First-principles data

When Al3Ga3N2P3As (Cm) is calculated with r2SCAN0 (remark: doubtful: it includes the strain energy of another functional's geometry), the energy of mixing from Ga6N2P3As and Al6N2P3As in the Cm structure is 7.685 meV/atom.